Computed values

| Formula | Space group | System | Theory | Remark | Result | lab value |
|---|---|---|---|---|---|---|
| tetragonal NbPO5 (niobium oxide phosphate) | P4/nmm | under biaxial strain of +1.6% in the (100) plane, other dimensions fixed | MS1 | - | computed minimum vertical band gap 3.894 eV | - |
| cubic RbTaF6 (rubidium hexafluorotantalate) | Fm-3m | - | PBEsol | - | computed bandgap energy 6.66 eV | - |
| NiAs-type aluminium phosphide | - | at a pressure of 2 GPa | GFN1-xTB (tight binding) | without LO-TO splitting | highest-frequency Γ mode without LO–TO splitting 279 cm-1 | - |
| orthorhombic MgTiO3 (magnesium metatitanate) | Cmcm | with the lattice vectors of MgGeO3 | HSE06 | - | computed bandgap energy 3.36 eV | unstrained MgTiO3 (geikielite, R-3): band gap 3.7 eV |